First-principles data

Compound; Space group; Case; Theory; Remark; Result
H–Si(100)(2×1) with one Si–H bond per dimer atom; -; "band of the C-C stretch of CH bonded to two C (mixed with the bend of CH bonded to two C; the highest in wavenumber of 3 such; one mode per cell) at the reacting site after the step Si-H* + CoCp2 → Si-C5H5* + CoH(C5H5), cell area 1.2 nm²"; GGA-PBEsol; "not checked against measurements; the product may have lower forms"; IIR per cell (E ⊥ surface) 0.2 km/mol
α-cristobalite SiO2(101) slab bearing 4.9 single silanols (≡Si-OH) per square nanometer of surface; -; band of the Si-O stretch of O bonded to Si and Zn (one mode per cell) at the reacting site after the step Zn-O-H* + HfCl4 → Zn-O-HfCl3* + HCl (earlier: ZnMe2 binds at O-H and loses Me as CH4, then H2O replaces the grafted group's Me with OH, releasing CH4), cell area 1.6 nm²; rev-vdW-DF2; "not checked against measurements; the product may have lower forms"; IIR per cell (E ⊥ surface) 140 km/mol
insertion reaction HfF4 + SiF2 → Hf(SiF3)F3 in the gas phase; -; -; ωB97X-D3(BJ); a species has a lower isomer; "entropy of reaction at 298 K and 1 bar -151.0 J/(mol K); ΔZPE_rxn 7.8 kJ mol⁻¹"
HfS2 (P-3m1) with 5.56% of the S sites occupied by Cl (1.7×10²¹ cm⁻³); -; layered crystal in bulk form, neutral dopant superlattice, r2SCAN+rVV10 cell parameters of the undoped host, SOC excluded; HSE06 on r2SCAN+rVV10 geometries; not checked against measurements; "rigid-band EF − E_CBM of the pure host at equal electron concentration 0.187 eV; density of states at EF with the host bands unperturbed and EF shifted to give the same electron concentration 1.5e+22 per eV per cm³"
monoclinic hafnium oxide; P2_1/c; Ag interstitial (Ag_i), charge 0, spin 1/2, about C1 symmetry, nucleus: O with 3 Hf at 2.15 to 2.16 Å and 1 Ag at 2.18 Å, 2.18 Å from the atom with the most spin; DD-PBE0 on HSE06 geometries; this charge is never the stable one; "¹⁷O Fermi contact term -28.0 MHz; anisotropic ¹⁷O hyperfine coupling constant b (A∥ = a + 2b) -13.2 MHz; Voronoi spin population of the atom 0.080 electrons"
pseudomorphic Al0.25Ga0.75N layer on a GaN(0001) substrate; -; "Ga atom (bonded to 3 N at 1.93 to 1.94 Å; 2.0 Å from the defect's centre; 1.6 Å into the Al0.25Ga0.75N from the interface at the Ga face (0001) of GaN) at an N vacancy (charge +1; 1.0 Å into the Al0.25Ga0.75N from the interface at the Ga face (0001) of GaN) in a stack"; r2SCAN ΔSCF on HSE06 geometries; "atoms' shifts narrowly missed their lab check; one small model of the interface; the alloy is an ordered stand-in"; Ga 2p binding energy shift with respect to the same atom without the defect 0.55 eV
bare (0001)-oriented slab of hexagonal La2O3; -; "surface O atom (bonded to 4 La; 0.9 Å below the adsorbate-free surface's top heavy atom) beside reacted SiCl4 (split into Cl3Si (on La and O) and Cl (on La)), adsorption density 0.83 nm⁻²"; HSE06 ΔSCF on r2SCAN+rVV10 geometries; "its lab check passed, but had no case like this; other products may be lower; a little less sure, as it converged slowly"; O 1s BE (vs. E_vac of the adsorbate-free surface, one-point calibration to experiment) 532.88 eV
reaction Rh(CH2CHCH2)(CO)* → Rh(CH2CHCH2)* + CO* on Si-terminated MnP-type RhSi(011) (axes b < a < c) precovered with 6.3 Cl per nm²; -; surface cell area 1.58 nm²; r2SCAN+rVV10//rev-vdW-DF2; this method puts whole depositions too far uphill; reaction energy with each species adsorbed separately -0.09 eV
gas-phase protolysis Cu(hfac)(vtms) + HI → Cu(vtms)I + Hhfac; -; Hhfac: hexafluoroacetylacetone (enol), hfac: hexafluoroacetylacetonate, vtms: vinyltrimethylsilane, SiC5H12; transition-state theory with Eckart tunneling on r2SCAN-D4//ωB97X-D3(BJ); the same calculation in ωB97M-V missed its lab check on rates; "log10(k∞/cm³ molecule⁻¹ s⁻¹) at 100 °C -15.2; log10(k∞/cm³ molecule⁻¹ s⁻¹) at 200 °C -15.0; log10(k∞/cm³ molecule⁻¹ s⁻¹) at 300 °C -14.8; log10(k∞/cm³ molecule⁻¹ s⁻¹) at 400 °C -14.6"
Ge(100)-(2×1):H (one H on each dimer atom) after adsorbing 0.8 HCl per nm²; -; 1.28 nm² surface cell; r2SCAN+rVV10; a rebuilt layer, which a real surface needn't reach; "mean net atomic charge (Bader) of added H with 1 Ge neighbours -0.32 e; average H–Ge bond length of added H bonded to 1 Ge 1.537 Å"
alpha-alumina; R-3c; Ge at the Al position complexed with Ca at the Al position (Ge_Al–Ca_Al), charge +1, spin 1/2, about C1 symmetry, nucleus: Al with 6 O at 1.84 to 1.98 Å, 1.87 Å from the atom with the most spin; PBEsol on HSE06 geometries; -; "²⁷Al CQ -1.29 MHz; Voronoi spin population of the atom -0.003 electrons"
0.5 ML O(3-fold hollow)/Mo(110)-(2×1); -; Si atom (bonded to 4 O) of intact adsorbed Si(OEt)4, adsorption density 0.89 nm⁻²; r2SCAN on r2SCAN+rVV10 geometries; at best metastable, as a reacted form is lower; "ground-state partial charge on Si from Bader analysis 3.19 e; final-state Bader charge of Si, including the core-hole charge 3.37 e; Bader electron gain ΔN of the adsorbate in response to core ionization (overestimates the transferred charge) 0.32"
anosovite-type tantalum(V) nitride; -; Au at the Ta position (Au_Ta), 8f position, CN = 6 (N), average neighbour distance 2.09 Å; r²SCAN; -; "QTAIM charge of the Au atom with the defect in the 0 charge state 1.24 e; QTAIM charge of the Au atom with the defect in the -2 charge state 0.84 e; QTAIM charge of the Au atom with the defect in the -4 charge state 0.28 e"
clean m-ZrO2(-111); -; "surface O atom (bonded to 3 Zr, and to Si of the adsorbate; 0.6 Å below the adsorbate-free surface's top heavy atom) beside intact adsorbed SiH3(NiPr2), adsorption density 0.75 nm⁻²"; r2SCAN on r2SCAN+rVV10 geometries; -; "ground-state partial charge on O from Bader analysis -1.52 e; final-state Bader charge of O, including the core-hole charge -0.93 e"
non-crystalline In–Ga–Zn oxide with [In]:[Ga]:[Zn] = 2:1:2; -; "In atom (neighbours O at 2.04, 2.06, 2.18, 2.19 and 2.22 Å; nearest metal Zn at 3.12 Å; 2.68 Å from the defect) at interstitial H (charge +1; as a hydroxyl; nearest metals Zn at 2.5 Å, In at 2.7 Å, Zn at 2.7 Å, In at 2.8 Å and In at 3.5 Å)"; HSE06 ΔSCF on r2SCAN geometries; "not checked against measurements; a learned potential made the glass; includes a lasting rearrangement of the glass; without the cell's charged background, about 0.2 eV higher per unit of positive charge"; core-electron binding energy shift ΔCEBE of In 3d from the In mean in the defect-free film 0.46 eV
zinc telluride (ZnTe); -; N at the Te position (N_Te), net charge -1 per defect, number density 1 x 10^20/cm^3, scattering by free charge carriers excluded; r2SCAN + T-matrix and Boltzmann transport; "this method missed its lab check on dopants that give free carriers; the defect's scattering is probably a little low"; "mean defect scattering rate of 0.5 THz phonons 0.12 ns⁻¹; mean defect scattering rate of 1 THz phonons 3.2 ns⁻¹; mean defect scattering rate of 1.5 THz phonons 31 ns⁻¹; mean defect scattering rate of 2 THz phonons 95 ns⁻¹"
ordered In0.5Al0.5P; P-4m2; O interstitial (O_i), atoms exchanged with reservoirs of the pure elements; rev-vdW-DF2 with HSE06 band edges; "a lower state may be missing; not checked against measurements"; "defect formation energy with EF halfway between the VBM and CBM -2.11 eV; energetically most favorable charge state, Fermi level halfway between VBM and CBM 0.00 e"
hafnium carbide (HfC); Fm-3m; Mn at the Hf position (Mn_Hf), rich limits from the elemental reference phases or the onset of spontaneous vacancy formation, neglecting secondary compound phases; r²SCAN; not checked against measurements; "solution energy of Mn under Hf-rich conditions, relative to bulk Mn 2.81 eV; solution energy of Mn under C-rich conditions, relative to bulk Mn 1.37 eV"
single Bi adatom on β-Si3N4(10-10) with 4.5 NH2 and 4.5 NH per nm²; -; prior to any reaction with the substrate; rev-vdW-DF2; the same calculation in r2SCAN+rVV10 missed its lab check; energy gain on adsorption of an isolated atom, E(slab) + E(free atom) − E(adatom/slab) 0.34 eV
otherwise adsorbate-free Si(001) 2×1 surface with one Ge atom in the subsurface directly under the adsorption site; -; "reaction GeH3* → GeH2* + H* (decomposition of an adsorbed fragment; the group's H moves to a surface Si atom that is two bonds from its site) at the two atoms of one dimer (Si-GeH3 and Si-H), 2.36 nm² surface cell"; r2SCAN+rVV10; "this method missed its lab check on barriers; a lower path may exist; may be too high, as neighbouring dimers tilt alike at a saddle"; "activation energy 0.72 eV; reverse activation energy 0.26 eV"
[Ca(C4H5O6)(H2O)7]+ in water; -; "square antiprismatic, singlet, ligand bound by 1 carboxyl O, protonated at alcohol O ×2 and carboxyl O; ligand, in any protonation state: L-tartrate"; ωB97M-V/SMD//B3LYP-D4 with no outer waters; -; "IAO-derived charge on the calcium atom 1.75 e; intrinsic atomic orbital (IAO) charge of the L-tartrate ligand -0.78 e; mean net charge per inner-sphere water molecule in the intrinsic atomic orbital basis 0.01 e; IAO partial charge of the most positively charged hydrogen atom 0.437 e"
IGZO (InGaZnO4); P2/m; In vacancy complexed with Mg at the Zn position (V_In–Mg_Zn), cations ordered, In site, first shell of 6 O with mean distance 2.19 Å, m_tot = 1 μB at q = -2 and 0 μB at q = -3; DD-r2SCAN; "the same atoms are lower as another defect; the pair isn't bound at some charges; such values missed their lab check"; "classical (Franck-Condon) emission energy for radiative electron capture at charge -2 0.57 eV; vertical defect-to-conduction-band transition energy, initial charge -3 3.15 eV; vertical luminescence energy for valence-band hole capture, initial defect charge -3 0.93 eV; vertical photoionisation energy for hole release from charge state -2 3.51 eV"
Si2N2O; -; recoiling Si atom, sinoite structure, axes c < b < a, bonded to 3 N and 1 O, 200-atom cell at 0 K, kicked along [-1 0.3 -0.33], 23° from pointing at a bonded neighbour, on a line that passes 0.6 Å from the O atom 1.5 Å ahead, one trajectory after a recoil of 32.6 eV; r²SCAN; not checked against measurements; excess potential energy ΔE_pot over the pristine lattice at the trajectory's highest-energy snapshot 26.59 eV
2H-MoSe2 (space group P63/mmc) doped with 2.0×10²¹ cm⁻³ antimony occupying 6.25% of the selenium sites; -; layered crystal in bulk form, neutral dopant superlattice, r2SCAN+rVV10 cell parameters of the undoped host, SOC excluded; LAK on r2SCAN+rVV10 geometries; "the same calculation in HSE06 missed its lab check; the sampled k-points may miss some valleys"; "optical mass of the pristine host at the same hole density with compensating jellium 1.07 m₀; unscreened intraband plasma energy ħω_p of the undoped host cell charged with an equal number of holes in jellium 1.61 eV"
freestanding (210)-oriented antipolar Pbca Hf0.5Zr0.5O2 thin film with a thickness of 8 cation layers; -; hkl relative to a 10.0 Å × 5.2 Å × 5.1 Å cell, alternating Hf and Zr cation planes, each surface covered with 6 H2O per 73 Å² cell; r2SCAN on r2SCAN+rVV10 geometries; "not checked against measurements; sensitive to the arrangement of H"; absolute electrostatic potential energy difference between the vacuum regions on either side of the slab 0.16 eV
niobium disilicide (NbSi2); P6_222; interstitial O diffusion, slowest axis ∥ [001]; PBEsol + harmonic transition-state theory on rescaled r2SCAN geometries and vibrations; "not checked against measurements; reaching this path from the most stable site may cost more"; "log₁₀ D (D in m²/s) at 100 °C -17.2; log₁₀ D (D in m²/s) at 400 °C -12.4; log₁₀ D (D in m²/s) at 800 °C -10.2; diffusion activation energy Q (from the slope of the Arrhenius plot at 400 °C) 0.80 eV; log₁₀[D₀/(m² s⁻¹)] at 400 °C -6.5"
beta-gallium oxide; -; O vacancy complexed with Be at the Ga position (V_O–Be_Ga), charge 0, spin 1/2, on the Ga site with 4 O at a mean 1.84 Å and the O site with 3 Ga at a mean 1.91 Å, about Cs symmetry, nucleus: Ga with 4 O at 1.83 to 1.88 Å, 3.42 Å from the atom with the most spin; DD-PBE0 on HSE06 geometries; "this charge is never the stable one; the isotropic part lacks core polarization"; "A_iso(⁶⁹Ga) 143 MHz; Ga-69 dipolar hyperfine constant A_dip (A∥ = A_iso + 2A_dip) 4.38 MHz"
zircon-type ZrSiO4; -; N at the O position complexed with La at the Zr position (N_O–La_Zr), charge +1, spin 1/2, about C1 symmetry, nucleus: La with 7 O at 2.29 to 2.47 Å and 1 N at 2.64 Å, part of the defect, 2.64 Å from the atom with the most spin; DD-PBE0 on HSE06 geometries; "a lower, rearranged state exists; the isotropic part lacks core polarization"; "isotropic HFCC for lanthanum-139 39.5 MHz; ¹³⁹La dipolar hyperfine term A_dip (A∥ = A_iso + 2A_dip) 23.6 MHz"
SiO2 on GaN(1-100); -; "Ga atom (bonded to 3 N at 1.98 to 2.03 Å and 1 Ga at 2.62 Å; 1.8 Å from the defect's centre; 3.8 Å into the GaN from the interface) at an N vacancy (charge -1; 4.4 Å into the GaN from the interface) in a stack"; PBEsol ΔSCF on HSE06 geometries; "atoms' shifts narrowly missed their lab check; one small model of the interface"; "Ga 2p binding energy shift with respect to the same atom without the defect -0.89 eV; Ga 2p ΔBE, initial-state part (with defect minus without, same atom) -0.40 eV; final-state component of the Ga 2p CLS vs. the same atom in the defect-free cell -0.49 eV"
the gas-phase ligand exchange WHCl5 + AlH3 → WH2Cl4 + AlH2Cl; -; -; ωB97X-D3(BJ); -; "W-H bond length in the first product (bond formed by the reaction) 1.66 Å; Mayer bond index for the W-H bond formed in the first product 0.90; Hirshfeld charge q(W) in the first product 0.48 e; Al-Cl bond length in the second product (bond formed by the reaction) 2.10 Å; Mayer bond index for the Al-Cl bond formed in the second product 1.18; Hirshfeld partial charge q(Al) in the second product 0.52 e"
non-crystalline In–Ga–Zn oxide with [In]:[Ga]:[Zn] = 2:1:3; -; O atom (bonded to 2 In and 1 Ga at 1.83 to 2.13 Å), defect-free, melt-quenched sample 3; LAK on r2SCAN geometries; "such values missed their lab check; a learned potential made the glass"; C_Q (e²qQ/h) of ¹⁷O 5.12 MHz
decomposition of surface-bound AlF2 to surface-bound AlF and fluorine adatom on Rh(100); -; -; r2SCAN+rVV10//rev-vdW-DF2; the same calculation in rev-vdW-DF2 missed its lab check; ETS − EIS, with the adsorbed reactant as initial state 0.84 eV